thermal ALD of Mo on Mo(110) using Mo(CO)6 and CH3CH(CH3)OH, doses: 10 Pa for 2 s then 100 Pa for 10 s, with 5 s purges; a mean-field microkinetic model on rev-vdW-DF2 (worse than guessing on published processes) (remark: this model missed its lab check; the model has no sink for the precursor's carbon, so any that stays limits growth; saturation is unsure, as dense layers rebuild the surface; unlimited, CVD-like growth from an endless supply of gas, with solid C favoured; the precursor alone deposits more if its residues can form a compound; not yet steady); net Mo growth per cycle at 300 °C 2.0 atoms/nm²
thermal MoSi2 ALD on Si-terminated hexagonal MoSi2(10-11) using a Mo(CO)6/SiH3Cl pulse sequence, doses: 10 Pa for 2 s then 100 Pa for 10 s, with 5 s purges; a mean-field microkinetic model on rev-vdW-DF2 (worse than guessing on published processes) (remark: this model missed its lab check; the model has no sink for the precursor's carbon, so any that stays limits growth; no growth of MoSi2; that may be false, as this functional puts deposition too far uphill); net Mo growth per cycle at 400 °C 0.00 atoms/nm²; net Si growth per cycle at 400 °C 0.00 atoms/nm²
two-step thermal ALD cycle (MoH2Cp2 / SiH3Cl) depositing Mo5Si3 on Si-terminated Mo5Si3(110), doses: 10 Pa for 2 s then 100 Pa for 10 s, with 5 s purges; a mean-field microkinetic model on RPBE//rev-vdW-DF2 (worse than guessing on published processes) (remark: this model missed its lab check; the model has no sink for the precursor's carbon, so any that stays limits growth; no growth of Mo5Si3, with solid C favoured; that may be false, as this functional puts deposition too far uphill); net Mo growth per cycle at 100 °C 0.00 atoms/nm²; net Si growth per cycle at 100 °C 0.00 atoms/nm²
thermal ALD process for Mo2N with a MoI4 dose, then a (CH3)3CNH2 dose, on Mo/N-terminated β-Mo2N(001), doses: 10 Pa for 2 s then 100 Pa for 10 s, with 5 s purges; a mean-field microkinetic model on r²SCAN+rVV10//rev-vdW-DF2 (worse than guessing on published processes) (remark: this model missed its lab check; the model lacks some of a nitride's states, so a lack of growth may be false; growth from the precursor alone may be false; unlimited, CVD-like growth from an endless supply of gas, off the film's composition; not yet steady); net Mo growth per cycle at 400 °C 0.51 atoms/nm²; net N growth per cycle at 400 °C 0.00 atoms/nm²